At the r2SCAN+rVV10 level, Tl3InBr6 (P42/m) shows a mean Bader basin volume (Tl) of 30.5 Å³, a mean Bader basin volume (In) of 15.0 Å³ and a mean Bader basin volume (Br) of 34.3 Å³.
At the r2SCAN level, Ca3WO5Cl2 (Pnma) shows a mean Bader basin volume (Ca) of 12.4 Å³, a mean Bader basin volume (W) of 9.9 Å³, a mean Bader basin volume (O) of 15.4 Å³ and a mean Bader basin volume (Cl) of 29.8 Å³.
According to r2SCAN+rVV10, Mo(O2)F5 (Immm) has a mean Bader basin volume (Mo) of 9.2 Å³, a mean Bader basin volume (O) of 15.5 Å³ and a mean Bader basin volume (F) of 15.5 Å³.
At the r2SCAN level, Cs2Pb(CO3)2 (R-3m) shows a mean Bader basin volume (Cs) of 32.8 Å³, a mean Bader basin volume (Pb) of 22.2 Å³, a mean Bader basin volume (C) of 3.6 Å³ and a mean Bader basin volume (O) of 16.6 Å³.
At the r2SCAN level, monoclinic Pd$_8$AgAs$_2$ (Cm, #8) shows a mean Bader basin volume (Pd) of 16.0 Å³, a mean Bader basin volume (Ag) of 16.4 Å³ and a mean Bader basin volume (As) of 14.1 Å³.
At the r2SCAN level, tetragonal Cs$_2$Pd$_4$U$_6$S$_{17}$ (P4/mnc, #128) shows a mean Bader basin volume (Cs) of 35.6 Å³, a mean Bader basin volume (Pd) of 18.9 Å³, a mean Bader basin volume (U) of 18.9 Å³ and a mean Bader basin volume (S) of 26.0 Å³.
According to r2SCAN, orthorhombic La$_2$ZnScS$_5$ (Cmc2$_1$, #36) has a mean Bader basin volume (La) of 21.0 Å³, a mean Bader basin volume (Zn) of 12.2 Å³, a mean Bader basin volume (Sc) of 10.5 Å³ and a mean Bader basin volume (S) of 25.9 Å³.
At the r2SCAN level, orthorhombic La$_4$CuGe$_8$ (Pmm2, #25) shows a mean Bader basin volume (La) of 22.7 Å³, a mean Bader basin volume (Cu) of 14.6 Å³ and a mean Bader basin volume (Ge) of 25.0 Å³.
At the r2SCAN level, KZnGaF6 (Imma) shows a mean Bader basin volume (K) of 24.2 Å³, a mean Bader basin volume (Zn) of 8.5 Å³, a mean Bader basin volume (Ga) of 6.3 Å³ and a mean Bader basin volume (F) of 15.2 Å³.
According to r2SCAN, beta-NiAs$_2$ has a mean Bader basin volume (Ni) of 11.6 Å³ and a mean Bader basin volume (As) of 18.6 Å³.
At the r2SCAN level, orthorhombic Sc$_3$Rh$_4$As$_4$ (Immm, #71) shows a mean Bader basin volume (Sc) of 11.0 Å³, a mean Bader basin volume (Rh) of 17.6 Å³ and a mean Bader basin volume (As) of 19.3 Å³.
According to r2SCAN, monoclinic AgAu$_4$Sn (C2/m, #12) has a mean Bader basin volume (Ag) of 15.8 Å³, a mean Bader basin volume (Au) of 19.4 Å³ and a mean Bader basin volume (Sn) of 17.4 Å³.
According to r2SCAN, orthorhombic CaMg$_4$Cu (Pmma, #51) has a mean Bader basin volume (Ca) of 17.3 Å³, a mean Bader basin volume (Mg) of 17.5 Å³ and a mean Bader basin volume (Cu) of 51.6 Å³.
According to r2SCAN, orthorhombic Ca$_{12}$MgPd$_5$ (Immm, #71) has a mean Bader basin volume (Ca) of 19.3 Å³, a mean Bader basin volume (Mg) of 77.0 Å³ and a mean Bader basin volume (Pd) of 44.7 Å³.
According to r2SCAN, orthorhombic SrZnAl$_2$ (Cmcm, #63) has a mean Bader basin volume (Sr) of 21.0 Å³, a mean Bader basin volume (Zn) of 26.6 Å³ and a mean Bader basin volume (Al) of 21.7 Å³.
According to r2SCAN+rVV10, C13H13AgN2O2S (P-1) has a mean Bader basin volume (Ag) of 22.9 Å³, a mean Bader basin volume (C) of 10.2 Å³, a mean Bader basin volume (O) of 18.1 Å³, a mean Bader basin volume (N) of 13.0 Å³, a mean Bader basin volume (H) of 6.5 Å³ and a mean Bader basin volume (S) of 5.6 Å³.
At the r2SCAN level, orthorhombic BaSrAgGe$_3$ (Fmmm, #69) shows a mean Bader basin volume (Ba) of 27.7 Å³, a mean Bader basin volume (Sr) of 20.9 Å³, a mean Bader basin volume (Ag) of 26.4 Å³ and a mean Bader basin volume (Ge) of 28.4 Å³.
According to r2SCAN, tetragonal ErPaN$_2$Se (I4mm, #107) has a mean Bader basin volume (Er) of 14.6 Å³, a mean Bader basin volume (Pa) of 18.3 Å³, a mean Bader basin volume (N) of 12.5 Å³ and a mean Bader basin volume (Se) of 32.5 Å³.
At the r2SCAN level, Ca2Pd6Ge (P-3m1) shows a mean Bader basin volume (Ca) of 12.8 Å³, a mean Bader basin volume (Pd) of 20.2 Å³ and a mean Bader basin volume (Ge) of 14.3 Å³.
According to r2SCAN, orthorhombic ZrOsP (Pnma, #62) has a mean Bader basin volume (Zr) of 12.7 Å³, a mean Bader basin volume (Os) of 18.3 Å³ and a mean Bader basin volume (P) of 15.1 Å³.
According to r2SCAN, cubic Mg$_{31}$ZnO$_{32}$ (Pm-3m, #221) has a mean Bader basin volume (Mg) of 4.4 Å³, a mean Bader basin volume (Zn) of 8.5 Å³ and a mean Bader basin volume (O) of 14.0 Å³.
According to r2SCAN+U+rVV10, Tl4MnCl6 (P4/mnc) has a mean Bader basin volume (Tl) of 29.1 Å³, a mean Bader basin volume (Mn) of 11.3 Å³ and a mean Bader basin volume (Cl) of 29.5 Å³.
According to r2SCAN, orthorhombic AgIn$_8$Ga$_2$ (Immm, #71) has a mean Bader basin volume (Ag) of 22.2 Å³, a mean Bader basin volume (In) of 25.2 Å³ and a mean Bader basin volume (Ga) of 21.7 Å³.
At the r2SCAN level, monoclinic Nb$_2$V$_2$Mo$_3$ (C2/m, #12) shows a mean Bader basin volume (Nb) of 15.9 Å³, a mean Bader basin volume (V) of 11.8 Å³ and a mean Bader basin volume (Mo) of 17.8 Å³.
At the r2SCAN level, hexagonal AuHf$_4$N$_2$S (P-6m2, #187) shows a mean Bader basin volume (Au) of 25.7 Å³, a mean Bader basin volume (Hf) of 12.7 Å³, a mean Bader basin volume (N) of 12.2 Å³ and a mean Bader basin volume (S) of 19.7 Å³.
According to r2SCAN, monoclinic Ni$_2$B (C2/m, #12) has a mean Bader basin volume (Ni) of 10.2 Å³ and a mean Bader basin volume (B) of 6.3 Å³.
According to r2SCAN, Rb2BiF6 (P21/c) has a mean Bader basin volume (Rb) of 26.4 Å³, a mean Bader basin volume (Bi) of 14.6 Å³ and a mean Bader basin volume (F) of 18.1 Å³.
According to r2SCAN, HfZr3Fe4 (P4/mmm) has a mean Bader basin volume (Hf) of 14.3 Å³, a mean Bader basin volume (Zr) of 14.3 Å³ and a mean Bader basin volume (Fe) of 17.6 Å³.
At the r2SCAN level, orthorhombic Ta$_6$NbW (Cmmm, #65) shows a mean Bader basin volume (Ta) of 17.4 Å³, a mean Bader basin volume (Nb) of 16.5 Å³ and a mean Bader basin volume (W) of 20.8 Å³.
According to r2SCAN, BaPbGa4O8 (Imm2) has a mean Bader basin volume (Ba) of 25.9 Å³, a mean Bader basin volume (Pb) of 20.8 Å³, a mean Bader basin volume (Ga) of 8.9 Å³ and a mean Bader basin volume (O) of 15.7 Å³.
At the r2SCAN level, the barium plutonium nitride Ba4PuN5 (I4, No. 79) shows a mean Bader basin volume (Ba) of 25.6 Å³, a mean Bader basin volume (Pu) of 15.8 Å³ and a mean Bader basin volume (N) of 16.8 Å³.
According to r2SCAN, V8Cr2Mn (C2/m) has a mean Bader basin volume (V) of 11.9 Å³, a mean Bader basin volume (Cr) of 14.0 Å³ and a mean Bader basin volume (Mn) of 15.4 Å³.